First-principles data

Task: estimate the GGA-PBE result for Li2SrTa2S7 in I4/mmm.
Answer: lattice parameter a 4.879 Å, lattice parameter c 21.04 Å, density ρ 4.561 g/cc, avg. NN distance r_NN 2.494 Å, smallest first-neighbour distance of strontium 3.357 Å and first-shell Sr bond distance (max.) 3.450 Å

Q: What does GGA-PBEsol give for trigonal TaNbCN in P3m1 (uniaxially strained by +0.75% along [0001])?
A: The lattice parameter a is 3.222 Å, the lattice parameter c is 5.921 Å, the density ρ is 9.357 g/cc, the avg. NN distance r_NN is 2.034 Å, the smallest first-neighbour distance of carbon is 2.031 Å and the first-shell C bond distance (max.) is 2.079 Å.

Q: What does GGA-PBE give for monoclinic ordered LiTa0.5Nb0.5O3 in C2 (remark: without LO-TO splitting)?
A: The highest Γ-point phonon frequency is 748 1/cm.

Task: estimate the PBE+U result for V4Fe3AgO12 in R-3.
Answer: total magnetic moment per atom 0.75 μ_B/atom

Q: What does GGA-PBEsol give for t-ZrO2 (uniaxially strained by -2% along [110])?
A: The calculated lowest direct bandgap is 4.024 eV.
As measured, ZrO2 (tetragonal, P42/nmc) has a smallest direct gap of 5.87 eV (film, nanostructure, 5 nm layers in Al2O3 nanolaminate, Al2O3 absorption subtracted, optical transmission and reflection).

Task: estimate the GGA-PBEsol result for orthorhombic CoNi2Si6 in Immm (+1.5% (001) biaxial strain, out-of-plane dimension fixed) (remark: doubtful).
Answer: elastic strain energy 6.624 meV/atom

Q: What does r²SCAN give for CdGeSe2 in P4mm (remark: doubtful: it includes the strain energy of another functional's geometry)?
A: The ΔH_f is -0.08 eV atom⁻¹.

Task: estimate the PBE+D4 result for orthorhombic CuInO2 in Pna2_1 (at 8 GPa).
Answer: relative enthalpy ΔH vs. the P4mm polymorph -113.4 meV/atom